Calculated properties

[DFT (r2SCAN)] PdRh4La7 (Cm): Pd 4d electron count per atom (filled states) = 9.2, band center ε_4d − EF of occupied Pd states = -3.77 eV